Crystal, Symmetry, System, Theory, Remark, Result
BaAu2, I41/amd, "(110) surface, 7.8 Å film", GGA-PBEsol, -, work function 2.91 eV
MnNiSe2O8, P-3m1, "neutral manganese-on-selenium antisite defect (Mn_Se), 36 atoms per supercell", HSE, "not the ground state; doubtful: the run may have ended in a false, metastable or unconverged electronic or spin state", calculated widest gap near the Fermi level 1.944 eV; calculated gap between filled and empty levels 1.944 eV; net spin moment of the cell 20 μB
HCoOCl, P63mc, "iron-for-cobalt substitution (Fe_Co), 5.56% Fe doping", r²SCAN, -, net spin moment of the cell 55 μB; largest spin moment on one atom 3.617 μB
ScSe, P-6m2, -, mBEEF, -, density of states within about 0.4 eV of the Fermi level 1.009 states/eV per atom
Zr3O, P6322, "Bi substituting for Zr, 1 in 18", AM05, doubtful: it includes the strain energy of another functional's geometry, substitution energy 0.89 eV
AgZnHgGaS2Se2, Cm, -, r²SCAN, -, elastic Debye temperature 208.2 K
SrMg6Au4, P-6m2, "neutral oxygen in an interstitial position (O_i), 33 atoms per supercell", HSE, -, density of states within about 0.4 eV of the Fermi level 0.340 states/eV per atom
YCu6O8Cl, Fm-3m, "zinc-for-copper substitution (Zn_Cu), substituted fraction x = 1/12", HSE, -, density of states within about 0.4 eV of the Fermi level 0.314 states/eV per atom
AlNbCN, P3m1, "oxygen-for-carbon substitution (O_C), substituted fraction x = 1/9", r²SCAN, -, substitution energy -4.43 eV
SrCo3B2, P6/mmm, "neutral strontium vacancy (V_Sr), 36-atom simulation cell, with respect to the elemental phases", optB86b-vdW, doubtful: it includes the strain energy of another functional's geometry, formation energy -0.05 eV
Hf2Ti5N7, R-3m, -, HISS, -, density of states within about 0.4 eV of the Fermi level 0.300 states/eV per atom
Pd2SnSe3, P-3m1, -, HSE, -, density of states within about 0.4 eV of the Fermi level 0.431 states/eV per atom
Ca2Rh3As, R-3m, "neutral B interstitial, 24-atom cell, from the pure elements", AM05, doubtful: it includes the strain energy of another functional's geometry, formation energy 1.34 eV
MgVF6, R-3, "oxygen-for-fluorine substitution (O_F), substituted fraction x = 1/24", SOGGA, -, spin polarisation near the Fermi level 86.89 %; net spin moment of the cell 3 μB; largest spin moment on one atom 0.944 μB
FrLuSe2(11-20), R-3m, 8.2 Å thin film, GGA-PBEsol, -, surface energy 0.45 J/m²
MgIr8, -, "(110)-oriented slab, ~12 Å thick ({100} of the parent cubic lattice), outermost Ir replaced by Ru", HSE, -, work function 4.86 eV
GaAl3P2Sb2(010), Cm, 8.2 Å thin film, HISS, -, calculated smallest direct gap 2.103 eV
W6Mo, Fmmm, -, GGA-PBEsol, -, density of states within about 0.2 eV of the Fermi level 0.503 states/eV per atom
SrPd2InSn, -, "(100)-oriented slab, about 9 Å thick, orientation given in the ordered crystal's axes, with lead in place of the outermost tin", HSE, -, density of states within about 0.2 eV of the Fermi level 0.485 states/eV per atom
Sc2ZnO4, R3m, "neutral scandium vacancy (V_Sc) (6-fold site), 28 atoms per supercell", GGA-PBEsol, -, net spin moment of the cell 3 μB; largest spin moment on one atom 0.521 μB
NbCrN, P4/nmm, "cobalt-for-chromium substitution (Co_Cr), substituted fraction x = 1/8", r²SCAN, doubtful, density of states within about 0.4 eV of the Fermi level 0.401 states/eV per atom; spin polarisation near the Fermi level 0.78 %; net spin moment of the cell 3.585 μB; largest spin moment on one atom 1.725 μB
MgHgSn2As4, I-4, "lead-for-tin substitution (Pb_Sn) (site 1 of 2), substituted fraction x = 1/8", GGA-PBEsol, -, calculated gap between filled and empty levels 0.000 eV
HfSn2S6, P-3m1, "neutral hafnium vacancy (V_Hf), 36 atoms per supercell", DD-PBE0, "doubtful: the moment doesn't fit the electron count, so bands are partly filled on this k-mesh", calculated widest gap near the Fermi level 0.882 eV; calculated gap between filled and empty levels 0.000 eV; net spin moment of the cell 1.5 μB; largest spin moment on one atom 0.148 μB
β-arsenic telluride, -, "2D sheet, 3L", r2SCAN+D3(BJ), -, ionization potential 4.82 eV
Sc6ZrS8, Fm-3m, "chlorine-for-sulfur substitution (Cl_S) (6-fold site), substituted fraction x = 1/32", GGA-PBEsol, -, density of states within about 0.4 eV of the Fermi level 0.492 states/eV per atom
Ga6PAs5, P-4m2, "neutral gallium vacancy (V_Ga) (site 3 of 3), 24 atoms per supercell", HSE, -, calculated widest gap near the Fermi level 1.153 eV; calculated gap between filled and empty levels 0.000 eV
A15 W3Si, -, "germanium-for-silicon substitution (Ge_Si), 25% Ge doping", HSE, -, density of states within about 0.4 eV of the Fermi level 0.362 states/eV per atom
Al7P5As2, R3m, "tellurium-for-arsenic substitution (Te_As) (site 1 of 2), substituted fraction x = 1/8", HSE, doubtful: it includes the strain energy of another functional's geometry, substitution energy 1.48 eV
Mn4NiAuN2, P-6m2, -, OFR2, -, density of states within about 0.4 eV of the Fermi level 0.591 states/eV per atom; spin polarisation near the Fermi level -29.38 %; largest spin moment on one atom 2.892 μB
Pd8AuSn2, C2/m, "(110) surface, 7.8 Å film", HSEsol, -, calculated band gap 0.00 eV
UPt3(0001), P63/mmc, 7.4 Å thin film, GGA-PBEsol, -, work function 4.47 eV
Mg4SnGe3N8, P1, -, PET-OMAD-S (machine-learned potential), -, transverse speed of sound in a polycrystal 4.080 km/s; elastic Debye temperature 585.7 K